DFT results

Co(CO)4(ads) on (Co,Si)-terminated CoSi(100) with I preadsorbed at 4.3 nm⁻² (surface cell area 1.17 nm²) was studied in RPBE//rev-vdW-DF2 (remark: the same calculation in rev-vdW-DF2 missed its lab check on clean surfaces; it may split as it lands), where its surface binding energy of the adsorbate, E_b (negative if bound) equals -0.46 eV.
The reaction Sc-O + HF → Sc-F + H-O of one molecule with one Sc-O bond in amorphous phase of Sc2O3 (one typical site: 2.03 Å bond, attacked Sc with 6 O neighbors, leaving O with 4 Sc neighbors, angles to the bond 92°, 98° and 119°) was studied in rev-vdW-DF2 on r2SCAN+rVV10 geometries (remark: the same calculation in r2SCAN+rVV10 missed its lab check on reaction energies; a learned potential made the glass; other bonds change too; the search is unsure in glasses with a metal; the molecule falls apart with no barrier; the attacked bond doesn't fully break; includes a lasting rearrangement of the glass), where its reaction energy relative to the gas-phase molecule and the pristine glass (negative = exothermic) equals 0.06 eV.
Within rev-vdW-DF2 + harmonic transition-state theory, near-surface N diffusion into the Al-terminated NiAl(100) slab (1.5 N atoms/nm², from the lowest-energy site within 2.15 Å below the surface to the lowest-energy site at a depth of 2.15–4.3 Å) (remark: not checked against measurements; run without spin, though it may be magnetic) is found to have a lg(k/s⁻¹) at 200 °C of 2.1, a lg(k/s⁻¹) at 300 °C of 4.0 and a lg(k/s⁻¹) at 400 °C of 5.4.
Within PBE0-D3(BJ)/SMD//B3LYP-D4, the aqueous reaction H3PO4 + Si(OH)3(OSc(OH)2(H2O)) → Sc(OH)2(OP(O)(OH)2)(H2O) + Si(OH)4 (undissociated molecules at 1 mol/L in pure water, no explicit solvent) (remark: checked against only a few measurements) is found to have a ΔG_rxn at 25 °C of -42.3 kJ mol⁻¹.